Calculated properties

Q: What does HSE06 give for YZr₂N₃ (space group I4/mmm)?
A: The cell volume per atom is 12.6 A^3/atom.

Q: What does HISS give for barium metatantalate (BaTa₂O₆) (space group Pbam)?
A: The cell volume per atom is 13.7 A^3/atom.

Task: estimate the SevenNet-0 (machine-learned potential) result for KAuSi₂ (space group P4/mmm).
Answer: cell volume per atom 39.4 A^3/atom

Task: estimate the LDA result for Tl3VSe2S2 (space group Fmm2).
Answer: cell volume per atom 25.4 A^3/atom